Calculated properties

Crystal, Space group, Theory, Energy of formation [eV/atom]
BaLa₄Bi₄Te, "I4/mmm, #139", r2SCAN, -1.44
AlOI, "Pca2₁, #29", r2SCAN+rVV10, -2.12
U₂AsS, "R3̄m, #166", r2SCAN, -1.48
Sc6RhTe2, P-62m, PBE, -0.79
Cs2Tl7I9, Fmmm, PBE, -0.83
Na₃SbS₄, "I4̄2m, #121", HSE06, -0.85
La₃MnSb₂O₃, "P4/nmm, #129", r2SCAN, -2.53
Li₂HgSe₂, "P3m1, #156", r2SCAN+rVV10, -0.91
Ba₂ZnGa₂Si, "P6̄m2, #187", r2SCAN, -0.52
CuAgZn2, Fm-3m, r2SCAN, -0.03
Y₃Se₄, "I4̄3d, #220", PBE, -1.80
RbYS₂, "R3̄m, #166", PBE, -1.89
Cu₃TiO₄, "P1̄, #2", r2SCAN, -1.61
VZn₃Ga₃, "R3̄m, #166", r2SCAN, -0.13
RhTe₆, "R3̄, #148", r2SCAN+rVV10, -0.17
Pb8Te7I2, C2/m, r2SCAN+rVV10, -0.52